Formula	Space group	System	Method	Nearest-neighbour Ba–S distance, charge state +2 [angstrom]	Displacement of Ba from the lattice site in charge state +2 [angstrom]	Nearest-neighbour Ba–S distance, charge state +1 [angstrom]	Displacement of Ba from the lattice site in charge state +1 [angstrom]	Nearest-neighbour Ba–S distance, charge state 0 [angstrom]	Displacement of Ba from the lattice site in charge state 0 [angstrom]
zinc-blende ZnS	F-43m	Ba on Zn's site	DD-RSH-CAM	2.90	1.06	2.81	0.96	2.76	0.54